DFT results

cubic Y2O3 (Ia-3), Ti substitutional on Y, charge +2, spin 1/2, on the Y site with 6 O at a mean 2.28 Å, about C1 symmetry / r²SCAN on HSE06 geometries / net spin on all the O atoms: 1.04 electrons / net spin on all the Ti atoms: -0.02 electrons / net spin on all the Y atoms: -0.03 electrons
monoclinic ZrO2, Ta–Y complex (Ta_Zr–Y_Zr), charge +1, spin 1/2, about C1 symmetry / HSE06 / net spin on all the O atoms: 1.04 electrons / net spin on all the Ta atoms: 0.00 electrons / net spin on all the Y atoms: -0.01 electrons / net spin on all the Zr atoms: -0.04 electrons